{"formula": "(100) Al3Co4Ta surface", "sg": "I4/mmm", "case": "8.2 Å thick film", "xc": "DFT (PBEsol)", "net magnetization [Bohr magnetons per atom]": 0.00}
{"formula": "LiNbO3", "sg": "Pm", "case": "N substituting for O (2-fold site), 1 in 18", "xc": "N12", "net μ_spin per cell [Bohr magnetons]": 1, "largest single-site spin moment (m_max) [Bohr magnetons]": 0.569}
{"formula": "Al5WNbTi", "sg": "P4/mmm", "case": "iron dopant on a tungsten site, substituted fraction x = 1/4", "xc": "HSE06 hybrid DFT", "N(E) within ~0.4 eV of E_F [states/eV per atom]": 0.308, "spin polarization near E_F [%]": 2.08, "net μ_spin per cell [Bohr magnetons]": 4.238, "largest single-site spin moment (m_max) [Bohr magnetons]": 3.333}
{"formula": "Al2Ni2PtRu", "case": "film, in (110) orientation,, approximately 8 Å thick", "xc": "r2SCAN meta-GGA", "N(E) within ~0.2 eV of E_F [states/eV per atom]": 0.698}